First-principles data

* layered hexagonal AlN(10-10) (space group P63/mmc), film thickness 14.3 Å: DFT (PBEsol) E_vac − E_VBM 4.66 eV [observed: AlN (P63mc): ionisation energy 9.5 eV (air-exposed epitaxial film, unchanged after sputter and anneal, synchrotron ARUPS)]
* monoclinic barium lanthanum zirconium oxide (BaLa2ZrO6) (space group P21/c), (001) slab, film thickness 6.0 Å: HSE06@PBE E_vac − E_VBM 5.88 eV
* 15R-ZnS(11-20), film thickness 7.7 Å: DFT (PBEsol) E_vac − E_VBM 6.19 eV [observed: ZnS (phase not stated): ionisation energy 7.5 eV (photothreshold)]
* rocksalt PbS(001), film thickness 15.0 Å: DFT (PBE) E_vac − E_VBM 4.41 eV [observed: PbS (Fm-3m): ionisation energy 5 eV (photoemission threshold)]